| Formula | Case | Theory | Remark | Stable charge across the gap of amorphous In3GaZn2O8 [e] |
|---|---|---|---|---|
| O vacancy near the amorphous Al2O3/amorphous In3GaZn2O8 interface | 2.8 Å into the amorphous In3GaZn2O8 from interface 2, at a site bonded to 1 Ga + 1 In + 1 Zn | HISS | one site in one model; shallow levels aren't counted; includes a wider rearrangement of the stack; a lower structure may be missing | 2 |
| H_i near the a-HfO2/a-In3GaZn2O8 interface | 3.6 Å into the amorphous In3GaZn2O8 from interface 2, bonded to 1 O at charge +1, bonded to 1 Ga + 1 In at charge -1 | DFT-r2SCAN | one site in one model; shallow levels aren't counted | 1 |